Simulation summary

Within transition-state theory on optB88-vdW//r²SCAN+rVV10, the reaction [C6H9]* + RuO4 → [C6H9]O2RuO2* at a full inhibitor layer of 1-hexyne (bound by BuCCH → C6H9* + ½ H2; 5.6 per nm²), less one molecule per cell, on bare TiN(100) surface (surface cell area 1.78 nm², p = 10 Pa) (remark: not checked against measurements; an unconfirmed saddle; its electronic state is in doubt; other bonds change too; with estimated vibrations) is found to have a log10 of the reverse rate constant in s⁻¹ at 250 °C of 11.1 and a log10 of the reaction probability per surface collision at 250 °C of 0.0.
The reaction Ru(acac)3 → C15H20O6Ru* + H* (by C-H scission; Ru(acac)3 = tris(acetylacetonato)ruthenium) on bare ruthenium(0001) (surface cell area 1.57 nm², p = 10 Pa) was studied in transition-state theory on r²SCAN+rVV10 (remark: this method missed its lab check on sticking probabilities), where its log10 of the reverse rate constant in s⁻¹ at 250 °C equals 5.2 and its log10 of the reaction probability per surface collision at 250 °C equals 0.0.
Within transition-state theory on optB88-vdW//r²SCAN+rVV10, the reaction C6H18NSi2* → CH2* + C5H16NSi2* at a full inhibitor layer of hexamethyldisilazane (bound by SiMe3(NHSiMe3) → Si2C6H18N* + ½ H2; 2.0 per nm²) on bare tungsten(110) (1.48 nm² supercell) (remark: r2SCAN+rVV10 missed its lab check on layers' densities and losses; some of the layer's molecules broke further as it was packed; the products may lie far above their lowest places; with estimated vibrations) is found to have a log10 of the reverse rate constant in s⁻¹ at 250 °C of 10.8.
The reaction 2 PC8H18O3* → PC8H18O2* + PC8H17O3* + HO* at a full inhibitor layer of octylphosphonic acid (bound by OctPO3H2 → PC8H18O3* + ½ H2; 5.4 per nm²) on bare copper(111) (1.48 nm² supercell) was studied in transition-state theory on r²SCAN+rVV10 (remark: this method missed its lab check on layers' densities and losses; a lower path may exist; other bonds change too; the products may lie far above their lowest places; with estimated vibrations), where its log10 of the reverse rate constant in s⁻¹ at 250 °C equals 7.4.
Within transition-state theory on rev-vdW-DF2//r²SCAN+rVV10, the reaction HfCl4 → HfCl3* + Cl* on amorphous HfO2 surface with 6.7 F atoms per nm² (surface cell area 1.19 nm², p = 10 Pa) (remark: this method missed its lab check on sticking probabilities; a lower path may exist; an unconfirmed saddle; one patch of a glass that a learned potential made; the saddle may be that of another motion; the slab has a lower form; with estimated vibrations) is found to have a log10 of the reverse rate constant in s⁻¹ at 250 °C of 7.9.
The reaction MoF6 → MoF6* (between the inhibitors) at a full inhibitor layer of trimethoxy(propyl)silane (bound by Si(nPr)(OMe)3 → SiC5H13O2* + CH2O* + ½ H2; 2.0 per nm²) on bare molybdenum(110) (surface cell area 1.54 nm², p = 10 Pa) was studied in transition-state theory on rev-vdW-DF2//r²SCAN+rVV10 (remark: not checked against measurements; from a constrained structure, not a true saddle; other bonds change too; the top may be a constrained point on the way into the layer; with estimated vibrations), where its log10 of the reverse rate constant in s⁻¹ at 400 °C equals -1.4.